{"compound": "Cr1 Fe3 O16 V4", "space_group": "C2", "method": "r2SCAN+U", "shear modulus [GPa]": 56, "Young's modulus [GPa]": 149}
{"compound": "C1 Ge2 Sc6 Se3", "space_group": "C2/m", "method": "r2SCAN", "shear modulus [GPa]": 57, "Young's modulus [GPa]": 140}
{"compound": "Bi1 Rh2 Te3", "space_group": "Pm", "method": "r2SCAN", "shear modulus [GPa]": 46, "Young's modulus [GPa]": 120}
{"compound": "Hg1 Mg24 O32 Zn7", "space_group": "P4/mmm", "method": "r2SCAN", "shear modulus [GPa]": 109, "Young's modulus [GPa]": 270}
{"compound": "Be1 Pt1", "space_group": "R-3m", "method": "r2SCAN", "shear modulus [GPa]": 54, "Young's modulus [GPa]": 149}
{"compound": "trirhenium nonabromide (ReBr3)", "space_group": "R-3m", "method": "r2SCAN+rVV10", "shear modulus [GPa]": 8, "Young's modulus [GPa]": 21}
{"compound": "Be1 Co16 Fe7 P1 Sn7", "space_group": "I4mm", "method": "r2SCAN", "shear modulus [GPa]": 83, "Young's modulus [GPa]": 217}
{"compound": "dilithium chromate (Li2CrO4)", "space_group": "R-3", "method": "r2SCAN+U", "shear modulus [GPa]": 18, "Young's modulus [GPa]": 47}
{"compound": "Cs1 Hf4 N5", "space_group": "R-3m", "method": "r2SCAN+rVV10", "shear modulus [GPa]": 101, "Young's modulus [GPa]": 253}
{"compound": "N3 Th2 Ti1", "space_group": "Immm", "method": "r2SCAN", "shear modulus [GPa]": 112, "Young's modulus [GPa]": 283}
{"compound": "Cs20 Cu8 Ge1 Li2 Mo1 Nb8 Te40", "space_group": "C2", "method": "r2SCAN", "shear modulus [GPa]": 5, "Young's modulus [GPa]": 14}
{"compound": "Au7 Hg1", "space_group": "P-6m2", "method": "r2SCAN", "shear modulus [GPa]": 17, "Young's modulus [GPa]": 48}